beta-Si3N4, P-Mg pair (P_Si–Mg_Si), in its lowest form at each charge
functional: DD-r²SCAN
remark: the supercell may bias an open shell's anisotropy; not checked against measurements
∂E^f/∂ε_biax, (001) plane, tensile ε > 0, q = +1, E_F = VBM: -178 meV/%
strain derivative of the defect formation energy for uniaxial stress along [100] (tensile strain positive), charge state +1, E_F at the VBM, minimum over defect orientations: -71 meV/%
maximum strain derivative of the defect formation energy over orientations, uniaxial tension along [100], charge state +1, Fermi level at the VBM: -26 meV/%

alpha-WB (I41/amd)
functional: GGA-PBEsol
remark: not checked against measurements
EPC constant λ: 0.456
a-axis transport EPC constant: 0.520
transport electron-phonon coupling constant λ_tr along c: 0.439
Allen-Dynes logarithmic average phonon frequency: 24.2 meV

amorphous 1:2:1 indium-gallium-zinc oxide, Ga atom (with a share of the trapped electrons; neighbours O at 1.85, 1.85 and 1.95 Å; nearest metal In at 2.71 Å; 2.54 Å from the defect) at an O vacancy holding one H (charge -1; as H on metal; the missing O was bonded to 1 In and 2 Ga; nearest metals Ga at 1.9 Å, In at 2.0 Å, Ga at 2.5 Å, Zn at 2.7 Å and In at 3.1 Å)
functional: LAK on r²SCAN geometries
remark: such values missed their lab check; a learned potential made the glass; metals trap two of the electrons, and in HSE06 such forms are almost never as stable as charge +1; includes a lasting rearrangement of the glass; the sign means little, as η is near 1
NQCC C_Q for Ga-71: -12.5 MHz
quadrupole asymmetry parameter η: 0.99

isolated Pd adatom at a close-packed step edge of Al(100)
functional: transition-state theory on PBEsol with r²SCAN+rVV10's prefactor
remark: the same calculation in r2SCAN+rVV10 missed its lab check on barriers
adatom jump rate per path on the terrace at 25 °C: 5.3e-09 s⁻¹
adatom jump rate per path on the terrace at 100 °C: 7.9e-05 s⁻¹
adatom jump rate per path on the terrace at 250 °C: 4.6 s⁻¹
adatom jump rate per path on the terrace at 400 °C: 2000 s⁻¹

an O dangling bond (backed by one Si) with F in place of the O near the interface of amorphous SiO2 on monolayer MoS2, 0.5 Å into the amorphous SiO2 from interface 1
functional: HISS
remark: one site in one model; shallow levels aren't counted
stable charge state across the band gap of monolayer MoS2: 0.00 e

splitting of CH3* into CH2* and H* on the (211) face of rhodium already carrying 7.5 CH3 per square nanometer, 1.07 nm² cell
functional: RPBE//rev-vdW-DF2
remark: the layer rearranges into a higher form than its reference, and a lower one may exist
E_a from the adsorbed reactant: 0.44 eV
transition-state destabilization relative to the clean surface, both energies referenced to the gas (positive = less stable): 1.50 eV

Tl-substituted 3C-SiC (F-43m) at a doping level of 1.5×10²¹ atoms/cm³ (3.12% of Si lattice positions), periodic array of neutral dopants, at the undoped r2SCAN lattice, no spin-orbit coupling
functional: HSE06 on r²SCAN geometries
remark: not checked against measurements; its carriers are neither clearly free nor bound; the valence band edge is ill-defined
ΔE on doping, lowest split VBM level (minority spin): -0.328 eV
share of the valence-band-edge spectral weight in its lowest-energy split component (minority spin): 54 %
shift due to doping of the second-lowest minority-spin level arising from the splitting of the valence band maximum (VBM): 0.527 eV
minority-spin spectral weight of the second-lowest level of the split valence band edge: 41 %

BN (F-43m), C on N's site next to S on N's site, charge 0, atom: C with 4 B at 1.54 to 1.56 Å, part of the defect
functional: r²SCAN ΔSCF
remark: such values missed their lab check
C 1s core-level binding energy shift relative to substitutional C on the N site in charge state -1: 0.91 eV
C 1s initial-state CLS vs. C_N (q = -1): 1.00 eV
C 1s XPS shift due to final-state effects (referenced to carbon substituting for nitrogen in the -1 charge state): -0.09 eV

GaAs (F-43m, no. 216), ordered alloy with germanium at a site fraction x = 1/8 on the gallium sublattice, neutral Ga7GeAs8 cell of symmetry F-43m, in shear on (111) along [11-2], other stresses relaxed
functional: r2SCAN meta-GGA
separation of the gallium–arsenic neighbours most extended by the load when sheared to 17.5% strain: 2.505 Å
separation of the gallium–arsenic neighbours most extended by the load when sheared to 21% strain: 2.514 Å
separation of the gallium–arsenic neighbours most extended by the load when sheared to 24.5% strain: 2.525 Å
separation of the gallium–arsenic neighbours most extended by the load when sheared to 28% strain: 2.535 Å
separation of the gallium–arsenic neighbours most extended by the load when sheared to 31.5% strain: 2.547 Å
separation of the gallium–arsenic neighbours most extended by the load when sheared to 35% strain: 2.559 Å

amorphous 5:1:6 indium-gallium-zinc oxide, O atom (bonded to 1 In, 1 Ga and 1 Zn; 3.92 Å from the defect) at an O vacancy (charge 0; the missing O was bonded to 2 In and 2 Zn; nearest metals In at 1.7 Å, Zn at 1.7 Å, In at 2.4 Å, Zn at 2.7 Å and Zn at 3.1 Å)
functional: LAK on r²SCAN geometries
remark: such values missed their lab check; a learned potential made the glass
¹⁷O quadrupole coupling C_Q (eQV_zz/h): 4.59 MHz

IrSi (Pnma), Pd migration by the vacancy mechanism, on Ir's site, paired with a vacancy of Ir, axes b < a < c
functional: PBEsol on r²SCAN geometries
remark: the same calculation in r2SCAN missed its lab check; an upper bound
activation energy of diffusion at a fixed vacancy concentration: 3.05 eV

HfZrO4 (Pc, no. 7), W-La pair (W_Hf–La_Hf), polar orthorhombic phase, Hf and Zr in alternate (001) planes, charge -2, spin 3/2, about C1 symmetry, nucleus: W with 6 O at 2.07 to 2.19 Å, part of the defect and with the most spin
functional: r²SCAN on HSE06 geometries
Voronoi spin population of the atom: 2.122 electrons

the reaction CHC* → C2* + H* on Al-terminated NiAl(100)
functional: rev-vdW-DF2
remark: this method missed its lab check
E_a from the adsorbed reactant: 1.21 eV

O diffusion along the coincidence interface of Ir(111) with O-terminated α-quartz SiO2(0001), matched at 13:4 surface cells, rotated by 13.9°, SiO2 strained by -0.4% and -0.4%
functional: RPBE
remark: the same calculation in r2SCAN missed its lab check; an idealized interface; metastable, as the host can rebuild around the defect; may depend on the cell's width
Q = E_f + E_m along [-101] (E_f = 0 if no defect must form): 1.23 eV
Q = E_f + E_m along [1-21] (E_f = 0 if no defect must form): 1.23 eV
activation energy in the easiest direction minus the bulk value: -1.40 eV
segregation-corrected activation energy difference, Q_gb + E_seg − Q_bulk (easiest direction): -4.23 eV

bare W(110), surface W atom (bonded to 10 W, and to 2 C of the adsorbate; level with the adsorbate-free surface's top heavy atom) beside the adsorbed product of the step W(CO)5* → W(CO)4* + CO* (earlier: W(CO)6 dissociates at its bond to CO), coverage 0.88 per nm²
functional: RPBE ΔSCF on r²SCAN+rVV10 geometries
remark: its lab check passed, but had no case like this; the product may have lower forms
E_B(W 4f7/2) (E_F = 0, calibrated to one experimental line): 31.08 eV
W 4f7/2 core-level shift with respect to the substrate line: -0.32 eV

anatase TiO2 with 1 Be for Ti and 2 Sb for Ti in 16 formula units, lowest arrangement found, stress-free, space group P1
functional: r²SCAN+rVV10
remark: not checked against measurements
O contribution to the valence band maximum: 0.96
Ti contribution to the conduction band minimum: 0.97

N-vacancy defect near the interface between Si3N4 and GaN(1-100), 2.5 Å into the amorphous Si3N4 from interface 2, at a site bonded to 3 Si
functional: HSE06 hybrid DFT
remark: one site in one model; one charge is only metastable; the glass itself may hold the carrier; this method missed its lab check
ε(+2/+1) − E_VBM, GaN: 0.75 eV
(+2/+1) charge transition level below the CBM of GaN: 2.46 eV
+2/+1 CTL referenced to the VBM of amorphous Si3N4: -0.22 eV
CTL (+2/+1) depth below the a-Si3N4 CBM: 4.66 eV

reaction Al(C2H5)2(EtCp)* → Al(C2H5)2* + (EtCp)* on Al/Ru-terminated RuAl(110)
functional: r²SCAN+rVV10//rev-vdW-DF2
remark: the same calculation in rev-vdW-DF2 missed its lab check; an adsorbate's ring lies on the surface, and has nearly left its metal; the slab's lower magnetic state isn't used
E_a from the adsorbed reactant: 0.24 eV

Al3Zr (I4/mmm, no. 139), isolated [110] wire in vacuum, 0.79 nm in diameter,, D023 structure, 16 atoms per repeat, as Al12Zr4, 300 K, current along the wire
functional: PBEsol on rescaled r²SCAN geometries
remark: not checked against measurements; very sensitive to the Fermi level; run without spin, though it may be magnetic
conductance in the ballistic limit (Fermi energy shifted by -0.2 eV): 4.25 G₀
conductance in the ballistic limit (Fermi energy shifted by -0.1 eV): 3.12 G₀
conductance in the ballistic limit (Fermi energy shifted by +0.1 eV): 4.14 G₀
conductance in the ballistic limit (Fermi energy shifted by +0.2 eV): 4.84 G₀

amorphous indium zinc oxide with an atomic In:Zn ratio of 1:2, Zn atom (bonded to 5 O at 1.95 to 2.46 Å), defect-free, quenched sample 7
functional: r2SCAN meta-GGA
remark: such values missed their lab check; a learned potential made the glass
QCC C_Q for Zn-67: 15.9 MHz
quadrupole asymmetry parameter η: 0.58

AbA-BcB-AbA-BcB-CaC-BcB-stacked 6L WSe2, sites lettered from the bottom, anions in capitals
functional: optB86b-vdW
remark: not checked against measurements
mean electrostatic potential at the atomic positions in layer 2 referenced to that in layer 1 (bottom layer counted first): -39.3 mV
mean electrostatic potential at the atomic positions in layer 3 referenced to that in layer 2 (bottom layer counted first): 47.9 mV
mean electrostatic potential at the atomic positions in layer 4 referenced to that in layer 3 (bottom layer counted first): -49.5 mV
mean electrostatic potential at the atomic positions in layer 5 referenced to that in layer 4 (bottom layer counted first): -49.1 mV
mean electrostatic potential at the atomic positions in layer 6 referenced to that in layer 5 (bottom layer counted first): 39.3 mV

W/Re(0001) (single adatom, B step, triangular microfacet)
functional: RPBE
remark: the same calculation in r2SCAN+rVV10 missed its lab check on metal adatoms
adatom adsorption energy at the lower step edge, referenced to the isolated atom (negative if bound): -6.798 eV

cubic Y2O3 (Ia-3, no. 206), Si atom occupying an Y lattice site (Si_Y), charge +2, spin 1/2, on the Y site with 6 O at a mean 2.28 Å, about C1 symmetry, nucleus: O with 4 Y at 2.21 to 2.37 Å, 2.67 Å from the atom with the most spin
functional: HSE06 hybrid DFT
principal component of A(¹⁷O) with the smallest absolute value: -2.35 MHz
intermediate-magnitude principal value of the ¹⁷O hyperfine tensor: -2.54 MHz
principal component of A(¹⁷O) with the largest absolute value: -46.2 MHz
A_iso^core(¹⁷O): 12.4 MHz

aqueous scission of the silicon–oxygen bond in Si(OH)3-OSiH3 (a molecular model for SiO2) by H3PO4 in the presence of H3O⁺, 3 further explicit waters, etchant at 1 mol/L, its parts already together, associative path
functional: ωB97M-V/C-PCM//B3LYP-D4
remark: this method missed its lab check; the change with temperature is unreliable; a lower path may exist
base-10 logarithm of the per-bond Eyring rate in s⁻¹ at 80 °C and a pre-associated etchant concentration of 1 mol L⁻¹: -2.5
base-10 logarithm of the per-bond Eyring rate in s⁻¹ at 160 °C and a pre-associated etchant concentration of 1 mol L⁻¹: -1.8